First-principles data

- monoclinic Pt₃WSe₈ (No. 12): r2SCAN+rVV10 crystal density 8.957 g/cm^3, nearest-neighbor distance averaged over all atoms 2.523 Å, unit cell dimension a 10.90 Å, unit cell dimension b 7.430 Å, unit cell dimension c 8.412 Å, interaxial angle β in the conventional cell 130.3 degrees
- rhombohedral BiMgSeS (No. 160): DFT-r2SCAN crystal density 6.214 g/cm^3, nearest-neighbor distance averaged over all atoms 2.710 Å, unit cell dimension a 3.805 Å, unit cell dimension c 22.02 Å, ⟨dNN⟩ (Mg site, 6-fold coordination) 2.670 Å
- hcp Ar (No. 194): HSE06+D3 crystal density 1.560 g/cm^3, nearest-neighbor distance averaged over all atoms 3.918 Å, unit cell dimension a 3.918 Å, ⟨dNN⟩ (Ar site, 12-fold coordination) 3.918 Å [measured: a = 3.76, c = 6.141 Å (β, hP2, below 83.8 K); Ar (fcc, Fm-3m): density = 1.771 g/cm³ (0 K)]
- MgFeCl6 (R-3), spins alternating (0001) planes: DFT-PBEsol crystal density 3.033 g/cm^3, nearest-neighbor distance averaged over all atoms 2.264 Å
- triclinic Si₄CSn₂Ge (No. 1): DFT-r2SCAN crystal density 4.492 g/cm^3, nearest-neighbor distance averaged over all atoms 2.182 Å, unit cell dimension a 7.005 Å, unit cell dimension b 7.250 Å, unit cell dimension c 7.793 Å
- tetragonal Ga₂Cu₂Eu (No. 129): DFT-PBEsol crystal density 8.011 g/cm^3, nearest-neighbor distance averaged over all atoms 2.582 Å, unit cell dimension a 4.159 Å, unit cell dimension c 10.03 Å, ⟨dNN⟩ (Eu site, 16-fold coordination) 3.218 Å
- orthorhombic C₄H₆S₂ (No. 43): r2SCAN+D3(BJ) crystal density 1.315 g/cm^3, nearest-neighbor distance averaged over all atoms 1.194 Å, unit cell dimension b 34.37 Å, unit cell dimension c 5.086 Å, average S-site bond length (first coordination sphere) 1.345 Å
- Ti3Ru2Ir (I4/mmm), I4/mmm order with 67% unlike pairs: DFT-r2SCAN crystal density 10.22 g/cm^3, nearest-neighbor distance averaged over all atoms 2.656 Å, unit cell dimension a 4.351 Å, unit cell dimension c 18.47 Å
- tetragonal K₂Ba₂SbBi (No. 99): DFT-HSE06 crystal density 3.715 g/cm^3, nearest-neighbor distance averaged over all atoms 3.462 Å, unit cell dimension a 5.947 Å, unit cell dimension c 8.639 Å, ⟨dNN⟩ (Ba site, 4-fold coordination) 3.494 Å
- tetragonal In₃CuNd (No. 107): DFT-PBEsol crystal density 7.973 g/cm^3, nearest-neighbor distance averaged over all atoms 2.703 Å, unit cell dimension a 4.481 Å, unit cell dimension c 11.46 Å, average In-site bond length (first coordination sphere) 2.946 Å
- rhombohedral MnLa₂CdO₆ (No. 148): DFT-PBEsol crystal density 7.088 g/cm^3, nearest-neighbor distance averaged over all atoms 2.023 Å, unit cell dimension a 5.755 Å, unit cell dimension c 13.26 Å, ⟨dNN⟩ (Cd site, 6-fold coordination) 2.237 Å
- Sc3RhIr2Ge3 (Amm2): DFT-r2SCAN crystal density 9.420 g/cm^3, nearest-neighbor distance averaged over all atoms 2.613 Å, unit cell dimension a 3.865 Å, unit cell dimension b 11.52 Å, unit cell dimension c 6.650 Å, ⟨dNN⟩ (Ir site, 12-fold coordination) 2.843 Å
- EuAu3Ga (I4mm): DFT-PBEsol crystal density 13.15 g/cm^3, nearest-neighbor distance averaged over all atoms 2.640 Å, unit cell dimension a 4.250 Å, unit cell dimension c 11.36 Å, ⟨dNN⟩ (Eu site, 16-fold coordination) 3.398 Å
- trigonal PbBa₂S₃ (No. 164), ordered P-3m1 structure with 17% unlike-atom pairs: DFT-HSE06 crystal density 5.219 g/cm^3, nearest-neighbor distance averaged over all atoms 3.119 Å, unit cell dimension a 4.434 Å, unit cell dimension c 21.60 Å
- tetragonal Cu₃FeNb₄ (No. 123): DFT-r2SCAN crystal density 8.751 g/cm^3, nearest-neighbor distance averaged over all atoms 2.694 Å, unit cell dimension a 2.790 Å, unit cell dimension c 15.06 Å, average Nb-site bond length (first coordination sphere) 2.824 Å
- cubic Ag₂O (No. 227): DFT-HSE06 crystal density 3.563 g/cm^3, nearest-neighbor distance averaged over all atoms 2.062 Å, unit cell dimension a 9.524 Å, ⟨dNN⟩ (Ag site, 2-fold coordination) 2.062 Å [measured: Ag2O (Pn-3m): density = 7143 kg/m³ (290 K)]
- pyrochlore In₂Si₂O₇, (001) in-plane biaxial strain of -1%: DFT-HSE06 crystal density 6.411 g/cm^3, nearest-neighbor distance averaged over all atoms 1.851 Å, d_min(Si–first shell) 1.776 Å, longest Si bond length in the first coordination shell 1.793 Å, (001) out-of-plane strain 0.691 % [measured: unstrained In2Si2O7 (C2/m): density = 5112 kg/m³]
- tetragonal PbB₂S₄ (No. 97): DFT-PBEsol crystal density 4.543 g/cm^3, nearest-neighbor distance averaged over all atoms 2.085 Å, unit cell dimension a 7.125 Å, unit cell dimension c 5.142 Å, ⟨dNN⟩ (S site, 2-fold coordination) 1.927 Å
- trigonal Pt₂HfS₆ (No. 162): r2SCAN+D3(BJ) crystal density 6.770 g/cm^3, nearest-neighbor distance averaged over all atoms 2.416 Å, unit cell dimension a 6.050 Å, unit cell dimension c 5.888 Å, ⟨dNN⟩ (Pt site, 6-fold coordination) 2.401 Å
- MoAs (P63/mmc): DFT-PBEsol crystal density 8.988 g/cm^3, nearest-neighbor distance averaged over all atoms 2.537 Å, unit cell dimension a 3.296 Å, unit cell dimension c 6.711 Å, ⟨dNN⟩ (As site, 6-fold coordination) 2.537 Å
- tetragonal Cd₂Mg₂Sr (No. 139): DFT-PBEsol crystal density 4.504 g/cm^3, nearest-neighbor distance averaged over all atoms 2.987 Å, unit cell dimension a 4.540 Å, unit cell dimension c 12.92 Å, ⟨dNN⟩ (Cd site, 5-fold coordination) 2.892 Å
- monoclinic Mg₆Ba₂Si₂Ge (No. 8): DFT-r2SCAN crystal density 3.190 g/cm^3, nearest-neighbor distance averaged over all atoms 2.872 Å, unit cell dimension a 16.93 Å, unit cell dimension b 9.219 Å, unit cell dimension c 8.464 Å, interaxial angle β in the conventional cell 120.0 degrees
- Sc5In3 (C2/m): DFT-PBEsol crystal density 5.130 g/cm^3, nearest-neighbor distance averaged over all atoms 2.936 Å, unit cell dimension a 8.437 Å, unit cell dimension b 14.64 Å, unit cell dimension c 5.969 Å, interaxial angle β in the conventional cell 90.81 degrees
- orthorhombic PtS₂ (No. 58): DFT-r2SCAN crystal density 7.972 g/cm^3, nearest-neighbor distance averaged over all atoms 2.392 Å, unit cell dimension a 5.336 Å, unit cell dimension b 5.510 Å, unit cell dimension c 3.673 Å, ⟨dNN⟩ (Pt site, 6-fold coordination) 2.402 Å [measured: PtS2 (P-3m1): density = 7.66 g/cm³ (298 K)]
- monoclinic Sn₃As₂Se₃Te₃ (No. 12): DFT-r2SCAN crystal density 6.082 g/cm^3, nearest-neighbor distance averaged over all atoms 2.783 Å, unit cell dimension a 13.26 Å, unit cell dimension b 5.994 Å, unit cell dimension c 8.202 Å, interaxial angle β in the conventional cell 109.4 degrees
- Nb3TiN3 (Immm): DFT-r2SCAN crystal density 7.531 g/cm^3, nearest-neighbor distance averaged over all atoms 2.129 Å, unit cell dimension a 4.361 Å, unit cell dimension b 4.392 Å, unit cell dimension c 8.488 Å, ⟨dNN⟩ (Ti site, 4-fold coordination) 2.123 Å
- monoclinic LaSrAsSe (No. 11): DFT-HSE06 crystal density 5.191 g/cm^3, nearest-neighbor distance averaged over all atoms 3.073 Å
- ZrTiIr6 (Fm-3m), +0.8% uniaxial strain along [001]: DFT-r2SCAN crystal density 17.90 g/cm^3, nearest-neighbor distance averaged over all atoms 2.758 Å, d_min(Ir–first shell) 2.758 Å, longest Ir bond length in the first coordination shell 2.773 Å, mean strain normal to the load axis -0.264 %
- cubic Y₂Si₂O₇ (No. 227), uniaxial strain ε = +1% along [110]: DFT-r2SCAN crystal density 5.141 g/cm^3, nearest-neighbor distance averaged over all atoms 1.896 Å, d_min(Y–first shell) 2.084 Å, longest Y bond length in the first coordination shell 2.087 Å, mean strain normal to the load axis -0.252 % [measured: unstrained Y2Si2O7 (β, C2/m): density = 4.02 g/cm³ (theoretical (X-ray) density)]
- rhombohedral Ni₂ZrBaSb₂ (No. 160): DFT-r2SCAN crystal density 6.886 g/cm^3, nearest-neighbor distance averaged over all atoms 2.642 Å, unit cell dimension a 4.386 Å, unit cell dimension c 25.59 Å, ⟨dNN⟩ (Ba site, 10-fold coordination) 3.422 Å
- C16H11BrO (P1): r2SCAN+D3(BJ) crystal density 1.677 g/cm^3, nearest-neighbor distance averaged over all atoms 1.174 Å, unit cell dimension a 3.858 Å, unit cell dimension b 6.470 Å, unit cell dimension c 12.29 Å, average Br-site bond length (first coordination sphere) 1.896 Å
- orthorhombic Hg₂CdCo₆Si₃ (No. 65): DFT-PBEsol crystal density 10.63 g/cm^3, nearest-neighbor distance averaged over all atoms 2.432 Å, unit cell dimension a 3.883 Å, unit cell dimension b 11.65 Å, unit cell dimension c 6.570 Å, ⟨dNN⟩ (Hg site, 12-fold coordination) 2.770 Å